Calculated properties

At the harmonic transition-state theory on optB88-vdW//rev-vdW-DF2 level, the bond scission of adsorbed CHCHCH that gives C2H2* and CH* on the Si-terminated (111) surface of CoSi2 (remark: the same calculation in rev-vdW-DF2 missed its lab check on barriers) shows a 200 °C forward rate constant, log10(k/s⁻¹) of -1.0, a 300 °C forward rate constant, log10(k/s⁻¹) of 1.4, a 400 °C forward rate constant, log10(k/s⁻¹) of 3.1 and a log10 of the backward rate constant in site⁻¹ s⁻¹ at 300 °C and unit coverages of 8.3.
According to r²SCAN, L12 VRh3 (remark: not checked against measurements) has an electron-phonon coupling constant λ of 0.289, a λ_tr of 0.290 and an Allen-Dynes logarithmic average phonon frequency of 21.0 meV.